Simulation summary

compound  functional  remark  ΔrE for separately adsorbed species [eV]
the reaction ZrF4* → ZrF3* + F* on Si-terminated ZrSi2(021) (axes c < a < b)  optB88-vdW//rev-vdW-DF2  this method puts whole depositions too far uphill  -0.13